Nb6AlGa (space group Pm-3) / LDA (remark: doubtful: it includes the strain energy of another functional's geometry) / Nb3Al–Nb3Ga mixing energy (Pm-3n endmembers as reference): -3.614 meV per atom